Simulation summary

| crystal | space group | theory | sizes of spin moments (with spin-orbit coupling, Cu) [μB] |
|---|---|---|---|
| SrCu$_2$(TeO$_3$)$_2$Cl$_2$ | P2$_1$ | r2SCAN+U | 0.69 |